Calculated properties

With r²SCAN, we obtain for BiAuO3 (Pbcm, No. 57) a bulk modulus of 89 GPa.
Calculations on Mg2InB2 (R-3m, No. 166) (spin-orbit: if heavy) with r²SCAN yield a logarithmic mean energy of the phonons that couple in r2SCAN, with any correction for spin-orbit coupling of 16.8 meV, a London penetration depth without defects in r2SCAN, with any correction for spin-orbit coupling of 34 nm, a coherence length without defects in r2SCAN, with any correction for spin-orbit coupling of 2518 nm and a product of λ and the phonons' mean square energy in r2SCAN, with any correction for spin-orbit coupling of 615 meV².
With r²SCAN, we obtain for a (10-10)-oriented RhSn surface (P6/mmm, No. 191) a surface energy of 1.36 J/m².
With r²SCAN, we obtain for Y3Zr2In3 (P63/mcm, No. 193) a volume of 26.5 Å³ per atom.
Calculations on a (210)-oriented KIn3Cl6 surface (Pmc21, No. 26) with r2SCAN+rVV10 (remark: perhaps lowered by a distortion) yield a surface energy of 0.07 J/m².
Calculations on Be4HfN4 (I4/m, No. 87) with r2SCAN, averaged at 300 K, over all directions yield a mean hole mass of 0.99 mₑ.
Calculations on BaRu2O8 (C2/m, No. 12) with r²SCAN yield a shear modulus of 12 GPa and a Young's modulus of 31 GPa.
With AMSET (r2SCAN's bands fitted to HSE06's, with spin-orbit coupling), we obtain for ZnNiO3 (R-3, No. 148) (temperature: 600, bands: hse06, carriers: electrons, doping: 21) a Seebeck coefficient with 10²¹ electrons per cm³ at 600 K by AMSET of -207 μV/K, a peak power factor with electrons at 600 K by AMSET of 38.1 μW/(cm K²), a peak power factor with electrons at 600 K by AMSET along the best axis of 39.5 μW/(cm K²), a ratio of the best axis's peak power factor with electrons at 600 K by AMSET to the worst axis's at that doping of 1.1 and a peak figure of merit with electrons at 600 K for an assumed lattice of 1.39.
Calculations on BaNbO2N (Pmc21, No. 26) with G0W0 from r2SCAN (with r2SCAN's spin-orbit coupling added) yield a calculated least direct gap by G0W0 with spin-orbit coupling of 3.04 eV and a calculated excess of the least direct gap over the band gap by G0W0 with spin-orbit coupling of 0.06 eV.
With r2SCAN+rVV10, we obtain for Ra4Ba4PtHf7O24 (P-3m1, No. 164) a net moment of 0.00 μB per atom.
With strained cells' levels (r2SCAN, without spin-orbit coupling), we obtain for TlSe-type TlInS2 (I4/mcm, No. 140) (temperature: 600, bands: hse06, carriers: holes, doping: 19) a holes' deformation potential of 4.0 eV.
Calculations on ZrPtGe (F-43m, No. 216) (gap: G0W0, wavelength: 365, period: 100, width: 30, height: 150) with Meep, on r2SCAN with the gap of G0W0 from r2SCAN yield a wire-grid extinction ratio at 365 nm of 45.7 dB and a wire-grid transmittance at 365 nm of 61 %.
With r2SCAN+rVV10, we obtain for Cs2PtTe4Se12 (P-4b2, No. 117) a net moment of 0.00 μB per atom.
Calculations on KPrMgCdS4 (P3m1, No. 156) with HSE06 (remark: 4f levels left out) yield a calculated least direct gap of 3.18 eV and a calculated band gap with spin-orbit coupling of 3.12 eV.
With r2SCANh, we obtain for Ca4GeN4 (I-4, No. 82) a calculated least direct gap of 1.29 eV, a density of 2.78 g/cm³ and an energy above competing phases of 333 meV/atom.
With r²SCAN, we obtain for Cs3Ca2Mo2O8(AsO4) (C2/c) a shear modulus of 23 GPa and a Young's modulus of 59 GPa.